B2GP-PLYP-D3(BJ)//ωB97X-D3(BJ) gives the gas-phase dissociative electron attachment e⁻ + HfCp2F → HfCpF⁻ + Cp (remark: not checked against measurements) a thermodynamic threshold energy at 0 K of 4.04 eV.

ωB97M-V//ωB97X-D3(BJ) gives the gas-phase dissociative ionization e⁻ + phenol → C6H5O (SMILES Oc1[c]cccc1) + H⁺ + 2 e⁻ a thermodynamic threshold energy at 0 K of 18.28 eV.

B2GP-PLYP-D3(BJ)//ωB97X-D3(BJ) gives the gas-phase dissociative ionization e⁻ + HfCp2Me2 → HfCp2Me + CH3⁺ + 2 e⁻ (remark: not checked against measurements) a thermodynamic threshold energy at 0 K of 12.68 eV.

PBE0-D3(BJ)//ωB97X-D3(BJ) predicts that the gas-phase dissociative electron attachment e⁻ + InMe(NEt2) → In(NEt2) + CH3⁻ (remark: not checked against measurements) has a thermodynamic threshold energy at 0 K of 0.84 eV.

r2SCAN-D4//ωB97X-D3(BJ) gives the gas-phase dissociative electron attachment e⁻ + ZrF2Cl → ZrFCl⁻ + F (remark: not checked against measurements; a ground state's spin is unsure) a thermodynamic threshold energy at 0 K of 5.92 eV.

CCSD(T)//ωB97X-D3(BJ) gives the gas-phase dissociative ionization e⁻ + GeFCl3 → GeFCl2 + Cl⁺ + 2 e⁻ (remark: not checked against measurements) a thermodynamic threshold energy at 0 K of 16.83 eV.

ωB97M-V//ωB97X-D3(BJ) gives the gas-phase dissociative ionization e⁻ + ZrF4(OMe2) → ZrF3(OMe2)⁺ + F + 2 e⁻ (remark: not checked against measurements) a thermodynamic threshold energy at 0 K of 12.51 eV.

CCSD(T)//ωB97X-D3(BJ) predicts that the gas-phase dissociative electron attachment e⁻ + SiH(vinyl) → Si(vinyl) + H⁻ (remark: not checked against measurements) has a thermodynamic threshold energy at 0 K of 2.51 eV.

B2GP-PLYP-D3(BJ)//ωB97X-D3(BJ) gives the gas-phase dissociative ionization e⁻ + MoCpCl(CO) → MoCpCl⁺ + CO + 2 e⁻ (remark: not checked against measurements) a thermodynamic threshold energy at 0 K of 8.05 eV.

PBE0-D3(BJ)//ωB97X-D3(BJ) gives the gas-phase dissociative electron attachment e⁻ + Mo(OEt) → Mo⁻ + OEt (remark: not checked against measurements; a structure keeps a stray imaginary mode) a thermodynamic threshold energy at 0 K of 2.51 eV.

r2SCAN-D4//ωB97X-D3(BJ) gives the gas-phase dissociative ionization e⁻ + GeH3Ph → GeH2Ph + H⁺ + 2 e⁻ (remark: not checked against measurements) a thermodynamic threshold energy at 0 K of 16.97 eV.

ωB97M-V//ωB97X-D3(BJ) gives the gas-phase dissociative ionization e⁻ + CHCl=CHCl → CHClCH⁺ (rearranged) + Cl + 2 e⁻ (parent molecule: (Z)-1,2-dichloroethylene) a thermodynamic threshold energy at 0 K of 11.92 eV.